{"formula": "a-Si0.64Al0.21Y0.15O1.82", "xc": "a learned potential", "density [g/cm^3]": 2.739, "number density n [atoms/nm³]": 70.38, "average coordination number of the cations": 4.386}
{"formula": "a-HfTiZrOx (Hf:Ti:Zr = 43:37:20)", "xc": "r2SCAN with HSE06's shift", "remark": "a learned potential made the glass", "calculated Tauc gap [eV]": 4.29, "refractive index at 633 nm": 2.237}
{"formula": "a-Si0.66Mg0.26La0.08O1.7", "xc": "r2SCAN", "remark": "a learned potential made the glass", "DC dielectric constant": 6.54}
{"formula": "a-Se0.49Sb0.38Ge0.13", "xc": "r2SCAN with HSE06's shift", "remark": "a learned potential made the glass; this method failed a lab check: Tauc gap, between like materials", "calculated Tauc gap [eV]": 0.875}
{"formula": "amorphous Hf62Ti38 oxide", "xc": "r2SCAN+rVV10", "remark": "a learned potential made the glass", "density [g/cm^3]": 7.414, "elastic modulus [GPa]": 144, "average coordination number of the cations": 6.10, "bond length averaged over all bonds [Å]": 2.051, "formation energy per atom (E_form) [eV/atom]": -3.56}
{"formula": "amorphous aluminum zirconium oxynitride (Al0.63Zr0.37O0.825N0.573)", "xc": "r2SCAN", "remark": "a learned potential made the glass", "DC dielectric constant": 15.8}
{"formula": "amorphous indium tin oxide (Sn/(In+Sn) = 0.08)", "xc": "r2SCAN+rVV10", "remark": "a learned potential made the glass", "density [g/cm^3]": 6.911, "elastic modulus [GPa]": 118, "average coordination number of the cations": 5.64, "bond length averaged over all bonds [Å]": 2.158, "formation energy per atom (E_form) [eV/atom]": -1.78}
{"formula": "a-Se0.55Te0.38Ge0.07", "xc": "r2SCAN+rVV10", "remark": "a learned potential made the glass", "density [g/cm^3]": 4.918, "elastic modulus [GPa]": 15.9, "average coordination number": 2.20, "bond length averaged over all bonds [Å]": 2.542, "formation energy per atom (E_form) [eV/atom]": 0.0370}
{"formula": "a-SiTiOx (Si:Ti = 82:18)", "xc": "r2SCAN with HSE06's shift", "remark": "a learned potential made the glass", "calculated Tauc gap [eV]": 5.18, "refractive index at 633 nm": 1.580}
{"formula": "amorphous aluminum lanthanum oxynitride (Al0.66La0.34O0.644N0.571)", "xc": "r2SCAN+rVV10", "remark": "a learned potential made the glass", "density [g/cm^3]": 4.582, "elastic modulus [GPa]": 128, "average coordination number of the cations": 4.92, "bond length averaged over all bonds [Å]": 2.164, "formation energy per atom (E_form) [eV/atom]": -2.42}
{"formula": "a-B0.59P0.23Al0.18O1.73", "xc": "r2SCAN with HSE06's shift", "remark": "a learned potential made the glass", "calculated Tauc gap [eV]": 7.63, "refractive index at 633 nm": 1.497}
{"formula": "a-Al0.52Hf0.48O1.74", "xc": "r2SCAN+rVV10", "remark": "a learned potential made the glass", "density [g/cm^3]": 6.742, "elastic modulus [GPa]": 160, "average coordination number of the cations": 5.51, "bond length averaged over all bonds [Å]": 1.979, "formation energy per atom (E_form) [eV/atom]": -3.48}